formula & symmetry & case & method & remark & result & experimental value \\
\hline
tetragonal YScAl$_{2}$N$_{4}$ & I-4m2, no. 119 & - & PET-MAD-S 1.6 (machine-learned potential) & - & lowest zone-center optical phonon frequency (negative if imaginary) -255.9 1/cm & - \\
FePt6Ni & P4/mmm & +3% biaxial strain in the (001) plane & r2SCAN & - & DOS within ~0.4 eV of E$_{F}$ 1.004 states/eV per atom; near-E$_{F}$ spin polarization -22.61 %; largest on-site spin moment 3.512 μ_B & - \\
trigonal YHfTaO$_{6}$ & P-31c, no. 163 & - & SOGGA11 & - & elastic stiffness coefficient c$_{33}$ 163.4 GPa; elastic stiffness coefficient c$_{44}$ 49.67 GPa; Voigt-Reuss-Hill Poisson ratio ν$_{VRH}$ 0.300; polycrystalline longitudinal elastic wave velocity v$_{l}$ 5.495 km/s; transverse sound velocity v$_{t}$ of the polycrystalline aggregate 2.939 km/s; Debye characteristic temperature from elastic data 408.4 K & - \\
Ru3Ni2Cu & P3m1 & - & vdW-DF & doubtful: it includes the strain energy of another functional's geometry & enthalpy of formation 0.2 eV atom⁻¹ & - \\
tetragonal Ca$_{2}$Ni$_{4}$AgSb$_{3}$ & P-4m2, no. 115 & - & PBEsol & - & DOS within ~0.2 eV of E$_{F}$ 0.536 states/eV per atom & - \\
tetragonal Ti$_{2}$GeAs$_{3}$ & P-4m2, no. 115 & lattice fixed to that of Hf$_{2}$GeAs$_{3}$ & r²SCAN+rVV10 & - & DOS within ~0.2 eV of E$_{F}$ 0.404 states/eV per atom & - \\
Hf5Ni4Ge & P4/mmm & - & HSE06 & - & calculated band gap 0.0 eV & - \\
rhombohedral ordered LaTe$_{0.5}$S$_{0.5}$ & R-3m, no. 166 & - & vdW-DF3-opt1 & - & DOS within ~0.2 eV of E$_{F}$ 0.421 states/eV per atom; mean magnitude of the group velocity on the Fermi surface 3.630 10⁵ m/s & - \\
rhombohedral BaGa$_{2}$HfO$_{6}$ & R-3, no. 148 & - & MACE-MPA-0+D3(BJ) (machine-learned potential) & - & modulus of rigidity (Hill average) 39.59 GPa; Hill-averaged Young's modulus 104.6 GPa; elastic stiffness coefficient c$_{11}$ 215.3 GPa; elastic stiffness coefficient c$_{12}$ 88.88 GPa; elastic stiffness coefficient c$_{13}$ 45.34 GPa; elastic stiffness coefficient c$_{33}$ 131.1 GPa & - \\
rhombohedral Nb$_{2}$GaC (niobium gallium carbide) & R-3m, no. 166 & - & PBEsol & - & Debye characteristic temperature from elastic data 450.1 K & - \\
trigonal ordered PtS$_{0.2}$Se$_{1.6}$Te$_{0.2}$ & P3m1, no. 156 & - & r2SCAN & doubtful & DOS within ~0.4 eV of E$_{F}$ 0.265 states/eV per atom & - \\
tetragonal AgGaTe$_{2}$ (silver gallium telluride) & I-42d, no. 122 & P = 2 GPa & HSE06 & - & relative change in volume ΔV/V$_{0}$ -4.007 % & - \\
LaNiAs2 & P4/nmm & -1% biaxial strain in the (001) plane & PBEsol & - & DOS within ~0.2 eV of E$_{F}$ 0.767 states/eV per atom; strain energy 1.653 meV atom⁻¹; average of the two in-plane principal stresses (tension taken as positive) -1.197 GPa & - \\
Mg2Zn2S3Te & R3m & - & PET-OMat-S (machine-learned potential) & - & modulus of rigidity (Hill average) 21.17 GPa; Hill-averaged Young's modulus 55.86 GPa; elastic stiffness coefficient c$_{11}$ 81.76 GPa; elastic stiffness coefficient c$_{12}$ 34.08 GPa; elastic stiffness coefficient c$_{13}$ 32.85 GPa; elastic stiffness coefficient c$_{33}$ 102.6 GPa & - \\
tetragonal Pd$_{5}$AuP & P4/mmm, no. 123 & - & r2SCAN & - & calculated density 11.73 g/cm³; mean NN distance 2.515 Å; lattice constant a 3.936 Å; c 6.946 Å; average of the 8 shortest interatomic distances from the P site 2.407 Å & - \\
trigonal PbHgSe$_{2}$ & P3m1, no. 156 & - & PBEsol & - & electron band mass 0.12 m0 & - \\
monoclinic PrVOSe$_{2}$ & C2/m, no. 12 & under biaxial strain of -1.5% in the (001) plane & PBEsol & - & calculated band gap 0.0 eV & - \\
orthorhombic CaVO$_{3}$ & - & P = 2 GPa & r2SCAN & - & volume per atom 11 Å3/atom & - \\
hexagonal FeNi$_{5}$ & P-62m, no. 189 & - & r2SCAN & - & net magnetization 1.1 μB per atom & - \\
hexagonal Ca$_{3}$Hg$_{3}$As$_{2}$Sb & P-62m, no. 189 & - & r2SCAN & - & calculated density 7.141 g/cm³; mean NN distance 3.025 Å; lattice constant a 7.879 Å; c 4.298 Å; average of the 12 shortest interatomic distances from the Hg site 3.341 Å & - \\
cubic ordered Ta$_{0.5}$Nb$_{0.5}$W$_{0.5}$Mo$_{0.5}$ & P-43m, no. 215 & - & r2SCAN & - & calculated density 13.74 g/cm³; mean NN distance 2.787 Å; lattice constant a 6.444 Å & Ta0.5Nb0.5W0.5Mo0.5 (bcc, Im-3m): density = 13.7 g/cm³ \\
Li3AcBi2 & P-3m1 & - & SevenNet-l3i5 (machine-learned potential) & - & enthalpy of formation -0.7 eV atom⁻¹ & - \\
monoclinic MnNi$_{2}$ & C2/m, no. 12 & +2.25% [010] uniaxial strain & r2SCAN & - & volume per atom 11 Å3/atom & - \\
hexagonal Co$_{3}$Ni & P-6m2, no. 187 & - & PBEsol & - & enthalpy of formation 0.0 eV atom⁻¹ & - \\